Task: estimate the optB88-vdW result for PtZrS₄ (space group C2/m) (ε_biax = -0.75% in the (100) plane).
Answer: strain-induced change in total energy 1.054 meV/atom and direction-averaged in-plane stress σip (positive for tension) -1.083 GPa